Computed values

Task: estimate the r2SCAN+rVV10 result for an I atom (bonded to 3 Co of the surface) of reacted EtI (split into C2H5 (on Co) and I (on Co)) on bare Co(0001) (coverage 1.19 per nm²) (remark: other products may be lower).
Answer: shortest I–Co_surf bond distance 2.63 Å, length of the longest bond from iodine to surface cobalt 2.65 Å and z coordinate relative to the highest non-hydrogen atom of the slab without adsorbate 2.2 Å